Calculated properties

- amorphous SiO2 with 4.1 OH per nm², reaction [C6H4N3]* + MoO2Cl2 → Cl* + [C6H4N3]MoO2Cl at a full inhibitor layer of benzotriazole (bound by benzotriazole + OH* → C6H4N3* + H2O; 2.1 per nm²), 1.45 nm² cell: rev-vdW-DF2//r²SCAN+rVV10 (remark: not checked against measurements; an unconfirmed saddle; one patch of a glass that a learned potential made; the slab has a lower form) apparent barrier (transition state vs. separated reactants) 0.47 eV, activation energy from the adsorbed state 1.40 eV
- indium gallium zinc oxide (R3m), Ge_Ga defect, ordered model, q = +1, n_def = 1×10²⁰ cm⁻³, without phonon-carrier scattering: HSE06 (partly with r²SCAN force constants) + T-matrix and Boltzmann transport (remark: the same calculation in r2SCAN missed its lab check on dopants that give free carriers; the defect's scattering is probably a little low; the real, disordered material conducts heat much less well) mean phonon-defect scattering rate at 0.5 THz (force-constant perturbation only) 0.0022 ns⁻¹, mean phonon-defect scattering rate at 1 THz (force-constant perturbation only) 0.030 ns⁻¹, mean phonon-defect scattering rate at 1.5 THz (force-constant perturbation only) 0.13 ns⁻¹, mean phonon-defect scattering rate at 2 THz (force-constant perturbation only) 0.45 ns⁻¹, mean phonon-defect scattering rate at 3 THz (force-constant perturbation only) 14 ns⁻¹, mean phonon-defect scattering rate at 4 THz (force-constant perturbation only) 6.6 ns⁻¹